{"formula": "a-SiO2 (4.1 OH/nm²)", "case": "C atom (in a molecule with no bond to the surface; bonded to 3 H and C) of intact adsorbed EtI, 0.69 nm⁻² coverage", "xc": "r2SCAN ΔSCF on r2SCAN+rVV10 geometries", "remark": "not checked against measurements; one small patch, and a learned potential made the glass; the surface is metastable, as it has a lower form", "core-level C 1s binding-energy shift (relative to C bonded to 3 H and C in gaseous EtI) [eV]": -0.88, "initial-state part of the C 1s shift (relative to C bonded to 3 H and C in gaseous EtI) [eV]": -0.01, "final-state (screening) part of the C 1s shift (relative to C bonded to 3 H and C in gaseous EtI) [eV]": -0.87}